Computed values

## Ti4N3O [Cmmm, orthorhombic], constrained to the Ti4C3O lattice
DFT (r2SCAN) results
N(E) within ~0.2 eV of EF: 0.396 states/eV per atom

## La6IrO12 [R-3, rhombohedral], +3% (0001) biaxial strain, out-of-plane dimension fixed
DFT (r2SCAN) results
strong optical absorption onset E_onset at 10 μm⁻¹: 1.780 eV
589 nm reflectivity: 24.67 %
refractive index n (λ = 589 nm): 2.557
589 nm extinction coefficient: 0.962
refractive index n (λ = 193 nm): 2.456
193 nm extinction coefficient: 0.910